Calculated properties

orthorhombic VPSe (Immm, No. 71) by r²SCAN → density of states within about 0.2 eV of the Fermi level 0.529 states/eV per atom, spin polarisation near the Fermi level 28.29 %, largest spin moment on one atom 0.749 μB